Calculations on an O atom (bonded to 2 In, 1 Ga and 1 Zn; 3.63 Å from the defect) at an O vacancy holding one H (charge -1; as H on metal; the missing O was bonded to 1 In, 1 Ga and 1 Zn; nearest metals In at 1.5 Å, Ga at 1.7 Å, Zn at 1.9 Å, Zn at 3.4 Å and Zn at 3.4 Å) in low-density a-InGaZnO4 (ρ = 5.24 g/cm³) with LAK on r2SCAN geometries (remark: such values missed their lab check; a learned potential made the glass; metals trap two of the electrons, and in HSE06 such forms are almost never as stable as charge +1) yield a ¹⁷O NMR quadrupolar coupling parameter C_Q of 2.56 MHz.